Calculated properties

Crystal & Space group & Case & Functional & Remark & Result \\
\hline
tetragonal MnCu$_2$Zn & P4/mmm & (001) plane strained biaxially by -1% & r²SCAN & - & density of electronic states g(E) within roughly 0.4 eV on either side of the Fermi level 0.459 states/eV per atom; maximum local spin moment 3.708 Bohr magnetons \\
cubic HfCo$_2$Sn & Pm$\bar{3}$m & - & LDA & doubtful & density of electronic states g(E) within roughly 0.4 eV on either side of the Fermi level 0.886 states/eV per atom; total energy with respect to the Fm$\bar{3}$m-ordered phase 129.1 meV/atom \\